First-principles data

Al0.25Ga0.75N with Si3N4 films on its polar faces, N vacancy (charge -1; 0.8 Å into the Al0.25Ga0.75N from the interface at the N face (000-1) of Al0.25Ga0.75N; nearest its centre are Si at 1.6 Å, Ga at 1.8 Å and Ga at 1.8 Å) in a stack by PBEsol on HSE06 geometries (remark: atoms' shifts narrowly missed their lab check; one small model of the interface) => change in N 1s binding energy on introducing the defect (initial-state model, 3-atom average at 3.3 Å from the defect centre) -0.60 eV, initial-state N 1s XPS shift produced by the defect at a single atomic site 3.4 Å from its center -0.50 eV